{"formula": "amorphous In-Ga oxide (In:Ga = 2:1)", "case": "15 non-hydroxyl O atoms (those within 4 Å of the defect) at two interstitial H from a split H2 (charge 0; as one H on metal and a hydroxyl; the metals nearest to either H are In at 1.7 Å, Ga at 2.5 Å, In at 2.7 Å, In at 2.8 Å and In at 3.0 Å)", "xc": "r²SCAN", "remark": "not checked against measurements; a learned potential made the glass", "mean initial-state O 1s binding-energy shift (relative to the same atoms without the defect) [eV]": -0.05}
{"formula": "amorphous mixed oxide of indium, gallium and zinc in the atomic proportions 5:1:6", "case": "17 O atoms (those within 4 Å of the defect) at an O vacancy with one H 3.2 Å away (charge -1; as H on metal; the missing O was bonded to 1 In, 1 Ga and 1 Zn; the metals nearest to the vacant site are In at 1.7 Å, In at 2.0 Å, In at 2.3 Å, Zn at 2.3 Å and Zn at 3.7 Å)", "xc": "r²SCAN", "remark": "not checked against measurements; a learned potential made the glass; the structure isn't a minimum in HSE06; metals trap two of the electrons, and in HSE06 such forms are almost never as stable as charge +1; without the cell's charged background, about 0.2 eV higher per unit of positive charge", "mean initial-state O 1s binding-energy shift (relative to the same atoms without the defect) [eV]": -0.04}